Ga-substituted polar orthorhombic Hf₀.₅Zr₀.₅O₂ with Ga on 6.25% of cation sites and 1.56% of the O sites vacant to compensate it, (111) film at +2% biaxial strain, one quasi-random Hf15Zr15Ga2O63 cell
functional: HSE06 on r²SCAN+rVV10 geometries
remark: not checked against measurements
theoretical band gap (counting any defect levels): 5.1 eV

anatase TiO2 with 1 Sb for Ti and 1 N for O in 8 formula units, lowest arrangement found, stress-free, space group Cm
functional: HSE06 on r²SCAN+rVV10 geometries
remark: not checked against measurements
theoretical band gap: 2.8 eV